| Crystal | Symmetry | Case | Theory | Remark | Result |
|---|---|---|---|---|---|
| Ta2Ge | I4/mcm | (101) surface, 4.0 Å slab | r2SCAN+D3(BJ) | - | average DOS within approximately ±0.2 eV of the Fermi level 0.718 states/eV per atom |
| Cs3MoO3F3 | R3 | Nb at the Mo position, site fraction 1/4 | HISS | - | calculated largest energy gap near the Fermi level 3.750 eV; calculated occupied-unoccupied gap 2.000 eV; total magnetic moment per cell 1 μB; largest local spin magnetic moment μ_spin 0.374 μB |
| BaSnSO2 | P4/mmm | - | hybrid DFT (HSE06) | - | calculated band-gap energy 0.0 eV |
| Sr2ZnPAs | Cmc2_1 | (100) surface, 6.3 Å slab | HISS | - | electron affinity 3.1 eV |
| HfRhAs | Pnma | (001) surface, 11.3 Å slab | PET-OMAD-S (machine-learned potential) | - | surface energy 2.1 J/m² |
| Ta2SnO6 | C2/m | - | BEEF-vdW | - | harmonic mean of the directional hole effective masses 1.774 m_e |
| HfTiCu | P4/nmm | (110) surface, 8.6 Å slab | hybrid DFT (HSE06) | doubtful: it includes the strain energy of another functional's geometry | surface energy 2.1 J/m² |
| Ti4InN2S | P-6m2 | neutral vacant S site, 32-atom supercell, referenced to the pure elements | DFT (PBEsol) | - | formation energy 3.4 eV |
| InSb2Se | R3m | sheet, 1 layer | HSEsol | - | calculated band-gap energy 0.0 eV |
| copper aluminate | I4_1/amd | Mg at the Cu position, site fraction 1/4 | SCAN+rVV10 | - | average DOS within approximately ±0.4 eV of the Fermi level 0.292 states/eV per atom; spin polarization around the Fermi energy -97.99 %; total magnetic moment per cell 3 μB; largest local spin magnetic moment μ_spin 0.705 μB |
| In3As2Sb | P-3m1 | neutral Sb self-interstitial, 24-atom supercell, referenced to the pure elements | hybrid DFT (HSE06) | doubtful: it includes the strain energy of another functional's geometry | formation energy 1.6 eV |
| Ti3Nb2Ru5 | P2/m | (110) surface, 5.6 Å film | DFT (r2SCAN) | - | work function Φ 3.8 eV |